{"compound": "YMg(110)/MgAs4(103) contact", "method": "r²SCAN+rVV10 with HSE06 band edges", "remark": "this method failed a lab check: a barrier's change between two metals on one substrate", "Schottky barrier height for electrons [eV]": 0.56, "Schottky barrier height for holes [eV]": 0.84}
{"compound": "ErZn12 on Si(111)", "method": "r²SCAN with HSE06 band edges", "remark": "this method failed its lab check; 4f levels left out", "Schottky barrier height for electrons [eV]": 0.46, "Schottky barrier height for holes [eV]": 0.66}